Calculated properties

- Y₅Ir₂ (C2/c): r²SCAN volume 26.4 Å³ per atom
- VFe₈ (I4/mmm): r²SCAN volume 11.8 Å³ per atom
- CuAg₅ (P4/mmm): r²SCAN volume 16.3 Å³ per atom
- ZrTiW (Imma): r²SCAN volume 18.6 Å³ per atom